{"compound": "Sr₆Mg₂Sb₂Te₅", "space_group": "R3̄m", "system": "(101̄7) surface", "method": "r2SCAN+rVV10", "ionisation energy [eV]": 3.97}
{"compound": "Cd3TeSe2", "space_group": "Fdd2", "method": "r2SCAN+rVV10", "crystallographic density D_x [g/cc]": 5.69, "signed distance to the hull of all other phases (positive above) [meV atom⁻¹]": 8, "cohesive energy E_c [eV atom⁻¹]": 2.63}
{"compound": "KLaAu₂Sb₂", "space_group": "P6₃/mmc", "system": "(0001) surface", "method": "r2SCAN", "E_surf [J m⁻²]": 0.35}
{"compound": "Mg2Ti3N2", "space_group": "P-3m1", "system": "(0001) surface", "method": "r2SCAN", "E_ad (intact H₂O, r2SCAN) [eV]": -0.41}
{"compound": "MnFeGa₂", "space_group": "P4/mmm", "method": "r2SCAN", "V/N [Å³ per atom]": 13.4}
{"compound": "MgZn₃Se₄", "space_group": "P4̄3m", "method": "r2SCAN", "V/N [Å³ per atom]": 23.6}
{"compound": "Y₂GeTe₄", "space_group": "R3̄m", "method": "r2SCAN+rVV10", "net spin moment [Bohr magnetons per atom]": 0.00}
{"compound": "Mn₅RhIr₄Pd", "space_group": "P4/mmm", "method": "r2SCAN", "bulk elastic modulus [GPa]": 207}
{"compound": "Li₂MgZr₂N₄", "space_group": "R3̄m", "method": "HSE06", "calculated minimum direct band gap [eV]": 3.25, "calculated E_g (with SOC) [eV]": 2.38}
{"compound": "Zn₃BeSe₄", "space_group": "I4̄2m", "method": "HSE06", "calculated minimum direct band gap [eV]": 3.04}
{"compound": "Cu₃PSe₃S", "space_group": "Pmn2₁", "method": "HSE06", "calculated minimum direct band gap [eV]": 1.39, "calculated E_g (with SOC) [eV]": 1.36}
{"compound": "Zr₂Nb₃AlGeSi₂", "space_group": "P2₁", "method": "r2SCAN", "V/N [Å³ per atom]": 17.3}
{"compound": "NaSr2Nb4Zn12", "space_group": "R3m", "method": "r2SCAN+rVV10", "net spin moment [Bohr magnetons per atom]": 0.00}
{"compound": "tetragonal BiOI", "space_group": "P4/nmm", "method": "the RPA on parting layers (on PBEsol's orbitals, with r2SCAN+D4's spacing and relaxation)", "exfoliation energy per unit area at the RPA level [meV Å⁻²]": 13.0}
{"compound": "Bi₂W₄Se₅S₃Br₃Cl₃", "space_group": "P3", "method": "r2SCAN", "V/N [Å³ per atom]": 26.4}
{"compound": "Ba₂SrCaU₄Pt₈", "space_group": "Cmm2", "method": "r2SCAN", "formation energy from the elements [eV atom⁻¹]": -0.86}
{"compound": "WB2S4", "space_group": "P-6", "system": "(11-22) surface", "method": "r2SCAN+rVV10", "remark": "may be polar", "E_surf [J m⁻²]": 1.17}
{"compound": "Li4CaIn2GeTe4S4", "space_group": "P-42m", "method": "r2SCAN", "V/N [Å³ per atom]": 27.4}
{"compound": "NiB₃₆N₃₆", "space_group": "C2/m", "method": "r2SCAN+rVV10", "modulus of rigidity [GPa]": 93, "elastic modulus (E) [GPa]": 228}
{"compound": "Cs2Cu2TiGeO6", "space_group": "P2/c", "method": "HSE06", "calculated electronic band gap [eV]": 2.57}
{"compound": "Mn₄FeGe₃", "space_group": "P3̄1m", "method": "r2SCAN", "bulk elastic modulus [GPa]": 109}
{"compound": "cubic PbTiO₃", "space_group": "Pm3̄m", "system": "(211) surface", "method": "r2SCAN", "E_surf [J m⁻²]": 0.85}
{"compound": "BaPtAu₄", "space_group": "P6̄m2", "system": "(101̄0) surface", "method": "r2SCAN", "E_surf [J m⁻²]": 0.93}
{"compound": "Ni3Cu2", "space_group": "C2/m", "system": "(100) surface", "method": "RPBE", "remark": "on the NiCu side of (100), next to Ni", "DFT-RPBE H₂O dissociation barrier starting from the gas-phase molecule [eV]": 0.65, "RPBE activation energy for H₂O* dissociation [eV]": 0.80, "RPBE transition-state energy for H₂O dissociation [eV]": 0.65, "E_ads(dissociated H₂O, adjacent fragments, RPBE) [eV]": -0.27}
{"compound": "Zn₂ScTe₄", "space_group": "C2/m", "method": "r2SCAN+rVV10", "bulk elastic modulus [GPa]": 39}
{"compound": "CoGa₅O₉", "space_group": "C2/m", "method": "r2SCAN", "crystallographic density D_x [g/cc]": 5.96, "signed distance to the hull of all other phases (positive above) [meV atom⁻¹]": 22, "cohesive energy E_c [eV atom⁻¹]": 4.90}
{"compound": "GaTe", "space_group": "R3̄m", "system": "elements: metals", "method": "r2SCAN+rVV10", "minimum anti-site pair energy [eV]": 3.05}
{"compound": "Hg₂Mo₃I₇Br", "space_group": "P1̄", "method": "HSE06", "calculated minimum direct band gap [eV]": 2.51}
{"compound": "HgCd₂S₃", "space_group": "Cc", "method": "r2SCAN+rVV10", "crystallographic density D_x [g/cc]": 5.72, "signed distance to the hull of all other phases (positive above) [meV atom⁻¹]": 18, "cohesive energy E_c [eV atom⁻¹]": 2.69}
{"compound": "NaBiO₃", "space_group": "R3c", "method": "HSE06", "calculated minimum direct band gap [eV]": 1.41}
{"compound": "Mg₃ZnO₄", "space_group": "Pmma", "method": "HSE06", "net spin moment [Bohr magnetons per atom]": 0.00}
{"compound": "MgCd₂Se₂S", "space_group": "Cmc2₁", "system": "(010) surface", "method": "r2SCAN+rVV10", "E_surf [J m⁻²]": 0.53}